compound & case & theory & remark & core-level Hf 4f binding-energy shift (relative to the same atom without the defect) [eV] & initial-state part of the Hf 4f shift (relative to the same atom without the defect) [eV] & final-state (screening) part of the Hf 4f shift (relative to the same atom without the defect) [eV] \\
\hline
(100)-oriented orthorhombic Hf$_{0.5}$Zr$_{0.5}$O$_{2}$ on amorphous SiO$_{2}$ & Hf atom (bonded to 6 O at 2.04 to 2.21 Å; 2.1 Å from the defect's centre; 4.0 Å into the orthorhombic Hf0.5Zr0.5O2 from the interface) at an O vacancy (charge 0; 4.5 Å into the orthorhombic Hf0.5Zr0.5O2 from the interface) in a stack & PBEsol ΔSCF on HSE06 geometries & atoms' shifts narrowly missed their lab check; one small model of the interface; the alloy is an ordered stand-in; the frozen core made Hf's shifts 21% too large in test molecules & -0.46 & -0.06 & -0.40 \\